Calculated properties

Ba11Sr3 intermetallic [C2/m, monoclinic], Ca incorporated on the Sr sublattice (CaSr) (12-fold site), 1 in 6; DFT (r2SCAN); electronic density of states near the Fermi level (within about 0.4 eV): 1.721 states/eV per atom
hP12-tungsten diboride [P63/mmc, hexagonal], Ga incorporated on the B sublattice (GaB) (site 1 of 3), 3.12% Ga; rev-vdW-DF2; electronic density of states near the Fermi level (within about 0.4 eV): 0.281 states/eV per atom
lutetium silver telluride (LuAgTe2) [P-421m, tetragonal], (100) face, 3.4 Å film; hybrid DFT (HSE06); specific surface energy: 0.50 J m⁻²
YRu2GeSi [I4mm], (100) surface, 6.2 Å film; DFT (LDA); vacuum work function: 4.62 eV